Simulation summary

LDA predicts that the orthorhombic UFeSi (010) surface in No. 62 (7.7 Å film) (remark: doubtful: it includes the strain energy of another functional's geometry) has a specific surface energy of 1.99 J m-2. PBEsol+D3(BJ) predicts that the tetragonal ordered MgS₀.₅Se₀.₅ (110) surface in No. 122 (8.2 Å film) has a computed bandgap of 2.99 eV. HSE06 predicts that Sn substituting for Sb in ullmannite-type IrSbSe in P213 (1 in 8) has a computed largest Eg near the Fermi energy of 1.716 eV and a computed E_LUMO − E_HOMO of 0.000 eV. r2SCAN+SOC gives the (100) surface of CaAu2GaAl in P4/nmm (6.5 Å film) a specific surface energy of 1.01 J m-2. PBEsol gives a nitrogen substitutional on oxygen (1-fold site) in orthorhombic CuSeO₄ in No. 62 (1 in 32) a cell parameter a of 8.885 angstrom, a lattice parameter b of 6.630 angstrom, a lattice constant c of 4.962 angstrom, a mean dopant–nearest-neighbour distance of 1.780 angstrom and a volumetric strain based on volume per atom of -0.843 %. PBEsol+D3(BJ) predicts that orthorhombic CaO₃ in No. 41 has a computed bandgap of 2.41 eV. BEEF-vdW gives a sheet of monoclinic Cu₂ZrS₃ in No. 11 (3 layers) an IP of 5.68 eV. r2SCAN+D3(BJ) predicts that a tin substitutional on vanadium in hexagonal V₂W₃N₅ in No. 187 (1 in 8) (remark: doubtful: the cells may differ in a second way, such as a distortion that only some of them made, so their differences needn't come from the stated change) has a substitution energy E_sub of 5.83 eV. r2SCAN predicts that a neutral scandium-site vacancy (site 2 of 5) in rhombohedral ordered YSc₂.₅In₀.₅N₄ in No. 160 (48-atom cell) has a mean outward NN displacement Δr around the defect of 0.168 angstrom and a max. displacement of host atoms of 0.176 angstrom. PBEsol+DMFT predicts that a neutral Ti vacancy in TiCo7 in Fm-3m (32-atom cell) has a max. long-lived d moment (PM state) of 0.747 Bohr magnetons and a largest equal-time local magnetic moment of any d shell of 1.622 Bohr magnetons. r2SCAN+rVV10 gives a neutral sulfur-site vacancy (site 4 of 6) in a sheet of TiSnS₃Se (36-atom cell) a total magnetic moment per cell of 2 Bohr magnetons and a largest atomic spin magnetic moment of 0.550 Bohr magnetons. HSE06 gives Hg2NiTeO6 in R-3 (remark: not the ground state) a computed largest Eg near the Fermi energy of 1.786 eV, a computed E_LUMO − E_HOMO of 1.786 eV and a largest atomic spin magnetic moment of 1.756 Bohr magnetons.